Within Stillinger-Weber (force field), ordered Hg0.5Zn0.5Te in No. 115 is found to have a Hill shear modulus of 16.65 GPa, a polycrystalline Young's modulus (Hill) of 44.67 GPa, a single-crystal elastic constant C11 of 75.88 GPa, a single-crystal elastic constant C12 of 30.47 GPa, a single-crystal elastic constant C13 of 37.06 GPa and a single-crystal elastic constant C33 of 63.31 GPa.